{"compound": "a-InGaZnO4 (cooling rate 3 K/ps)", "system": "Ga atom (bonded to 4 O; 3.91 Å from the defect) at an O vacancy (charge 0; the missing O was bonded to 2 In, 1 Ga and 1 Zn; nearest metals Ga at 1.5 Å, Zn at 1.8 Å, In at 2.0 Å, In at 2.5 Å and Zn at 3.3 Å)", "method": "r2SCAN meta-GGA", "remark": "such values missed their lab check; a learned potential made the glass", "⁷¹Ga quadrupolar coupling constant C_Q [MHz]": -20.9, "electric field gradient asymmetry parameter": 0.29}
{"compound": "bare Co(0001) slab", "system": "C atom (in C5MoO5; bonded to O and Mo, and to 3 Co of the surface; one of 2 alike) of reacted Mo(CO)6 (split into C5MoO5 (on Co) and CO (on Co)), adsorbed at a surface density of 1.19 × 10¹⁴ per cm²", "method": "r2SCAN+rVV10", "remark": "other products may be lower", "C–O bond length [angstrom]": 1.23, "C–Mo bond length [angstrom]": 2.44, "shortest adsorbate–surface C–Co distance [angstrom]": 1.87, "longest C–Co(surf) bond length [angstrom]": 2.11, "height above the topmost non-hydrogen atom of the adsorbate-free surface [angstrom]": 1.5}
{"compound": "fully passivated Si(100)-2×1 with one NH2 on each dimer atom along one side of the row and one H on each along the other", "system": "band of the wag of NH2 bonded to Si (mixed with the Si-N stretch of NH2 bonded to Si; the lower in wavenumber of 2 such; one mode per cell) at the reacting site after the step N-H* + MoO2Cl2 → N-MoO2Cl* + HCl, computational cell 1.2 nm² in area", "method": "r2SCAN+rVV10", "remark": "not checked against measurements; this method's intensities are noisy on Si and Ge, and weak ones by twofold or more; the product may have lower forms", "IR intensity per cell with the field normal to the surface [km/mol]": 59}
{"compound": "NiSi", "space_group": "Pnma", "system": "Zn on Ni's site", "method": "r2SCAN meta-GGA", "remark": "not checked against measurements", "formation energy relative to the most stable Zn site in the extreme Ni-rich limit, where a native defect has zero formation energy [eV]": 3.11, "formation energy relative to the most stable Zn site in the extreme Si-rich limit, where a native defect has zero formation energy [eV]": 0.00, "formation energy relative to the most stable Zn site, at the midpoint of the chemical potential range [eV]": 1.00}
{"compound": "surface reaction CH3_ads → CH2_ads + H_ads on single-crystal Ru(10-15)", "method": "harmonic transition-state theory on rev-vdW-DF2", "remark": "this method missed its lab check on barriers", "log10(kf/s⁻¹) at 200 °C": 7.8, "log10(kf/s⁻¹) at 300 °C": 8.7, "log10(kf/s⁻¹) at 400 °C": 9.3, "log10(k_rev/s⁻¹) at 300 °C, per site at unit coverages": 6.8}
{"compound": "gas-phase reaction GeMe3(NMe2) → GeMe2(NMe2) + Me", "method": "ωB97M-V//PBE0-D3(BJ)", "bond-breaking enthalpy at 298 K [kJ/mol]": 322.6, "ΔG_rxn at 298 K and 1 bar [kJ/mol]": 274, "ΔG_rxn at 500 K and 1 bar [kJ/mol]": 241, "ΔG_rxn at 700 K and 1 bar [kJ/mol]": 208}
{"compound": "a-SiO2 functionalized with OH at 4.1 groups/nm²", "system": "C atom (in C6H16NSi; bonded to 3 H and Si; one of 2 alike) of the adsorbed product of the step O-H* + SiMe3(NEt2) → O-SiMe2(NEt2)* + CH4, adsorbed at a surface density of 0.69 × 10¹⁴ per cm²", "method": "HSE06 ΔSCF on r2SCAN+rVV10 geometries", "remark": "its lab check passed, but had no case like this; one small patch, and a learned potential made the glass; the surface is metastable, as it has a lower form; the product may have lower forms", "carbon 1s ionisation energy referred to the adsorbate-free surface's vacuum level after calibration against a single measured line [eV]": 289.79}
{"compound": "amorphous Al2O3 with 7.2 OH per 100 Å² of surface", "system": "(dimethylamino)trimethylsilane adsorbed, 1.11 nm² supercell, gas pressure 10 Pa", "method": "transition-state theory on rev-vdW-DF2//r2SCAN+rVV10", "remark": "not checked against measurements; one patch of a glass that a learned potential made; the slab has a lower form", "log10(equilibrium coverage) of the molecularly adsorbed species at 250 °C, as a fraction of sites and with reactions neglected": -7.3}
{"compound": "a-Al2O3/a-InGaZn4O7 stack", "system": "model's 2 O atoms bonded to two Zn and one In in the amorphous InGaZn4O7 in a stack", "method": "PBEsol on HSE06 geometries", "remark": "atoms' shifts narrowly missed their lab check; one small model of the interface", "average initial-state oxygen 1s core-level binding energy shift with respect to the mean line position within the amorphous InGaZn4O7 [eV]": -0.30, "min ΔEB(O 1s, initial state) relative to the amorphous InGaZn4O7 interior mean [eV]": -0.33, "maximum initial-state O 1s binding energy minus the corresponding average inside the amorphous InGaZn4O7 [eV]": -0.28}
{"compound": "an isolated pair of neutral Sb and Pt atoms", "system": "lowest electronic state found, spin-unrestricted", "method": "scalar-relativistic r2SCAN", "⟨S^2⟩ at 0.4 Å separation": 0.76, "⟨S^2⟩ at 0.45 Å separation": 0.75, "⟨S^2⟩ at 0.5 Å separation": 0.75, "⟨S^2⟩ at 0.6 Å separation": 1.76, "⟨S^2⟩ at 0.7 Å separation": 0.76, "⟨S^2⟩ at 0.8 Å separation": 0.75}
{"compound": "a free-standing (101) film of 6 cation layers cut from rutile (P42/mnm) SnO2", "system": "in-plane lattice relaxed, with areas as cut, bare", "method": "r2SCAN+rVV10", "remark": "not checked against measurements", "effective coordination number in cation layer 1 from the surface, averaged over both faces": 4.8, "effective coordination number in cation layer 2 from the surface, averaged over both faces": 6.0, "effective coordination number in cation layer 3 from the surface, averaged over both faces": 6.0}
{"compound": "aqueous [Sb(OH)2(H2O)2]⁺", "system": "seesaw, singlet", "method": "ωB97M-V/SMD//B3LYP-D4 with no outer waters", "smallest Sb–O(hydroxide) Wiberg bond index (WBI)": 0.74, "largest Sb–hydroxide Wiberg bond order": 0.75, "lowest Sb–O(H2O) WBI": 0.27, "max. WBI(Sb–OH2)": 0.30}